Calculated properties

CuAl (C2/m), (001) surface, outer planes as cut: Cu/Cu/Al/AlCu at depths of 0.0/0.1/1.3/1.4 Å, axes: 12.1 × 4.1 × 6.9 Å; RPBE//rev-vdW-DF2 (remark: not checked against measurements); surface energy (at mid-range chemical potentials) 1.3 J m-2
AlH(CH3)Cl* → Al(CH3)Cl* + H* on Al/Rh-terminated RhAl(110); harmonic transition-state theory on r²SCAN+rVV10//rev-vdW-DF2 (remark: the same calculation in rev-vdW-DF2 missed its lab check on barriers); log10 of the forward rate coefficient in s⁻¹ at 200 °C 12.8; log10 of the forward rate coefficient in s⁻¹ at 300 °C 12.9; log10 of the forward rate coefficient in s⁻¹ at 400 °C 13.0; log10 of the site-normalized backward rate constant in s⁻¹ at unit coverages, 300 °C 13.1; log10 of the reactive sticking probability at 300 °C 0.0